Simulation summary

* Nd2(SO4)3 [No. 15]: HSE06 hybrid DFT mass per unit volume 3.97 g/cc, energy above the lowest-energy combination of other phases -261 meV atom⁻¹; vs measured: density 4.07 g/cm³ (monoclinic, single crystal, X-ray density, X-ray diffraction)
* intermetallic TaRhSn [No. 216]: r2SCAN+rVV10 mass per unit volume 11.57 g/cc, energy above the lowest-energy combination of other phases -96 meV atom⁻¹, crystal binding energy relative to isolated atoms 6.40 eV atom⁻¹
* Ti3PbO (titanium lead oxide) [No. 63]: r2SCAN meta-GGA mass per unit volume 7.80 g/cc, energy above the lowest-energy combination of other phases 84 meV atom⁻¹, crystal binding energy relative to isolated atoms 5.09 eV atom⁻¹, DOS at the Fermi level 0.71 per eV per atom
* CaAuP (calcium gold phosphide) [No. 194]: r2SCAN meta-GGA mass per unit volume 7.14 g/cc, energy above the lowest-energy combination of other phases -86 meV atom⁻¹, crystal binding energy relative to isolated atoms 3.98 eV atom⁻¹, DOS at the Fermi level 0.05 per eV per atom
* HfTe (hafnium telluride) [No. 129]: r2SCAN meta-GGA mass per unit volume 9.85 g/cc, energy above the lowest-energy combination of other phases 27 meV atom⁻¹, crystal binding energy relative to isolated atoms 5.10 eV atom⁻¹, DOS at the Fermi level 0.60 per eV per atom
* LiGdMo2O8 [I-4]: r2SCAN+U mass per unit volume 5.38 g/cc, energy above the lowest-energy combination of other phases 5 meV atom⁻¹; vs measured: LiGdMo2O8 (scheelite, I41/a): density 5.25 g/cm³ (single crystal, X-ray)
* Cu2AlSe3 [Cc]: HSE06 hybrid DFT mass per unit volume 5.03 g/cc, energy above the lowest-energy combination of other phases 51 meV atom⁻¹
* SnGeO4 [No. 109]: r2SCAN+rVV10 mass per unit volume 6.64 g/cc, energy above the lowest-energy combination of other phases 49 meV atom⁻¹, crystal binding energy relative to isolated atoms 5.03 eV atom⁻¹